{"compound": "(0001)-oriented LaF₃ surface", "system": "reaction La* + F* + CH3SH(g) → La(SCH3)* + HF(g) at a top La atom (originally bonded to 9 F), 1.33 nm² surface cell", "method": "ωB97M-V//r2SCAN+rVV10", "remark": "not checked against measurements", "reaction energy of the ligand's uptake [eV]": 0.64}
{"compound": "chlorinated monoclinic HfO₂(1̄11) surface at a Cl coverage of 9.2 nm⁻²", "system": "reaction Hf* + Cl* + Htfac(g) → Hf(tfac)* + HCl(g) (tfac = trifluoroacetylacetonate) at a top Hf atom (originally bonded to 4 O and 3 Cl), 1.31 nm² surface cell", "method": "ωB97M-V//r2SCAN+rVV10", "remark": "not checked against measurements; includes the strain of a crowded layer; may include a rearrangement of the surface", "reaction energy of the ligand's uptake [eV]": -1.04}
{"compound": "fluorinated In₂O₃(111) surface of the bixbyite phase at a F coverage of 3.4 nm⁻²", "system": "reaction In* + F* + HNMe2(g) → In(NMe2)* + HF(g) at a top In atom (originally bonded to 3 O and 3 F), 1.78 nm² surface cell", "method": "ωB97M-V//r2SCAN+rVV10", "remark": "not checked against measurements", "reaction energy of the ligand's uptake [eV]": 0.75}
{"compound": "fluorinated α-Al₂O₃(0001) with 15.3 F/nm²", "system": "reaction Al(hfac)* + F* + Hhfac(g) → Al(hfac)2* + HF(g) at a top Al atom (originally bonded to 3 O and 3 F), 1.37 nm² surface cell", "method": "RPBE//r2SCAN+rVV10", "remark": "not checked against measurements; a state may be metastable", "reaction energy of the ligand's uptake [eV]": -0.32}
{"compound": "(100)-oriented HfF₄ surface", "system": "reaction Hf* + F* + HI(g) → HfI* + HF(g) at a top Hf atom (originally bonded to 6 F), 1.52 nm² surface cell", "method": "r2SCAN+rVV10", "remark": "not checked against measurements", "reaction energy of the ligand's uptake [eV]": 0.39}
{"compound": "fluorinated β-Ga₂O₃ (010) surface with an F coverage of 11.6 nm⁻²", "system": "reaction Ga(NH3)* + NH3(g) → Ga(NH3)2* at a top Ga atom (originally bonded to 3 F and 2 O), 1.37 nm² surface cell", "method": "r2SCAN+rVV10", "remark": "not checked against measurements; a state may be metastable; the surface is metastable, as it has a lower form", "reaction energy of the ligand's uptake [eV]": -0.37}
{"compound": "(100)-oriented HfF₄ surface", "system": "reaction Hf(HCOO)* + F* + HCOOH(g) → Hf(HCOO)2* + HF(g) at a top Hf atom (originally bonded to 6 F), 1.52 nm² surface cell", "method": "ωB97M-V//r2SCAN+rVV10", "remark": "not checked against measurements", "reaction energy of the ligand's uptake [eV]": -0.32}
{"compound": "adsorbate-free rutile-type TiO₂(110)", "system": "reaction Ti(HCOO)* + HCOOH(g) → Ti(HCOO)2* + H* (on O) at a top Ti atom (originally bonded to 5 O), 1.15 nm² surface cell", "method": "RPBE//r2SCAN+rVV10", "remark": "not checked against measurements; a state may be metastable; sensitive to the slab's thickness", "reaction energy of the ligand's uptake [eV]": 0.40}